Sn4PbSe5 (I4/m) was studied in PBEsol, where its min. optical phonon freq. at Γ (imag. as negative) equals 15.85 cm-1.
rhombohedral MoV₂N₃ (R32) was studied in r2SCAN, where its min. optical phonon freq. at Γ (imag. as negative) equals 313.0 cm-1.
Within r2SCAN, rhombohedral Al₄InN₂P₃ (R3m) (+2% biaxial strain parallel to (101̄0)) is found to have a min. optical phonon freq. at Γ (imag. as negative) of 62.00 cm-1.
Within HSE06, triclinic HgCu₂BrCl₂I (P1) (-0.8% biaxial strain parallel to (001)) is found to have a min. optical phonon freq. at Γ (imag. as negative) of 31.76 cm-1.
orthorhombic CuRuY (Imma) was studied in PET-OMat-S (machine-learned potential), where its min. optical phonon freq. at Γ (imag. as negative) equals 102.7 cm-1.
MnZnSi (P4/nmm) was studied in r2SCAN (remark: not the ground state), where its min. optical phonon freq. at Γ (imag. as negative) equals 106.7 cm-1.
2H-NiBaO₃ (P6₃/mmc) (uniaxially strained by -2% along [0001]) was studied in HISS+SOC, where its min. optical phonon freq. at Γ (imag. as negative) equals 45.16 cm-1.
Within Stillinger-Weber (force field), rhombohedral Zn₇S₂Se₂Te₃ (R3m) is found to have a min. optical phonon freq. at Γ (imag. as negative) of 30.78 cm-1.
Within PBEsol, cubic Ni₅V (F4̄3m) (in the unit cell of ZrNi₅) is found to have a min. optical phonon freq. at Γ (imag. as negative) of 51.82 cm-1.
cubic Ag₃Pt (Pm3̄m) (+1% biaxial strain parallel to (111)) was studied in PBEsol, where its min. optical phonon freq. at Γ (imag. as negative) equals 113.6 cm-1.
Within PBEsol, tetragonal Ga₂Cu₂Zr (I4/mmm) is found to have a min. optical phonon freq. at Γ (imag. as negative) of 89.94 cm-1.
rhombohedral CuYSe₂ (R3̄m) was studied in PBEsol, where its min. optical phonon freq. at Γ (imag. as negative) equals 53.96 cm-1, its relative permittivity εr (electronic contribution, averaged over directions) equals 6.534, its n_avg (long-wavelength limit, mean over directions) equals 2.556 and its Δn (ne − no) equals 0.172.
Within Stillinger-Weber (force field), trigonal HgZnTe₂ (P3m1) (+1.5% biaxial strain parallel to (112̄0)) is found to have a min. optical phonon freq. at Γ (imag. as negative) of 29.11 cm-1.
Within CHGNet 0.3.0 (machine-learned potential), Pb2SnSTe2 (P3m1) is found to have a min. optical phonon freq. at Γ (imag. as negative) of 15.29 cm-1.
CaHfSb (P4/nmm) was studied in PBEsol, where its min. optical phonon freq. at Γ (imag. as negative) equals 90.52 cm-1, its basal-plane resistivity due to electron-phonon scattering at 300 K equals 16.58 μΩ-cm, its e-ph resistivity at 300 K (I ∥ c) equals 189.7 μΩ-cm, its electron-phonon interaction constant lambda equals 0.175 and its electron MFP at 300 K equals 16.34 nm.
Mg4SnSe2Te3 (R3m) (-2% biaxial strain in the (0001) plane) was studied in r2SCAN, where its min. optical phonon freq. at Γ (imag. as negative) equals 47.43 cm-1.